| compound | system | theory | remark | In 3d5/2 core-level binding energy (CLBE, from the surface's pre-adsorption vacuum level, aligned to one measured peak) [eV] |
|---|---|---|---|---|
| hydroxylated bixbyite In₂O₃(111) surface with 3.4 bridging OH groups per nm² | surface In atom (bonded to 5 O, and to O of the adsorbate; 1.4 Å below the adsorbate-free surface's top heavy atom; one of 2 alike) beside reacted HCOOH (split into CHO2 (on In) and H (on O)), at a coverage of 0.56/nm² | PBEsol ΔSCF on r2SCAN+rVV10 geometries | its calibration, in a metal, may not carry over; other products may be lower | 448.45 |